{"compound": "bare Mo(110) slab", "system": "surface Mo atom (bonded to 10 Mo, and to Ti of the adsorbate; level with the adsorbate-free surface's top heavy atom; one of 2 alike) beside the adsorbed product of the step TiCl2* → TiCl* + Cl* (earlier: TiCl4 dissociates at its bond to Cl, then the fragment gives Cl to the face), coverage 0.89 per nm²", "method": "r2SCAN on r2SCAN+rVV10 geometries", "remark": "the product may have lower forms", "Bader charge on Mo in the ground state [e]": -0.22, "final-state partial charge on Mo from Bader analysis, including the charge of the core hole [e]": -0.68, "spread of initial-state Mo 3d5/2 binding-energy shifts over like sites (maximum minus minimum) [eV]": 0.06}